Calculated properties

With r2SCAN+rVV10, we obtain for Cd2Zn2TeSe3 in C2 (remark: without LO-TO splitting) a highest optical phonon frequency at Γ of 214 cm⁻¹.
Calculations on tetragonal Fe2 Ge2 U1 in I4/mmm with r2SCAN (remark: without LO-TO splitting) yield a highest optical phonon frequency at Γ of 254 cm⁻¹.
With r2SCAN, we obtain for MgAg2In in Fm-3m (remark: without LO-TO splitting) a highest optical phonon frequency at Γ of 203 cm⁻¹.
With r2SCAN, we obtain for V2CAs in P63/mmc (remark: without LO-TO splitting) a highest optical phonon frequency at Γ of 638 cm⁻¹.
Calculations on Cs2MoBrCl5 in I4mm with r2SCAN+U+rVV10 (remark: without LO-TO splitting) yield a highest optical phonon frequency at Γ of 324 cm⁻¹.
Calculations on monoclinic Ca1 Cr1 La1 O6 Ta1 in Pc with r2SCAN+U (remark: without LO-TO splitting) yield a highest optical phonon frequency at Γ of 761 cm⁻¹.
Calculations on rhombohedral Ag1 P1 S2 in R-3 with r2SCAN (remark: without LO-TO splitting) yield a highest optical phonon frequency at Γ of 484 cm⁻¹.
Calculations on orthorhombic Mg1 Mo1 O4 in Cmcm with r2SCAN (remark: without LO-TO splitting) yield a highest optical phonon frequency at Γ of 971 cm⁻¹.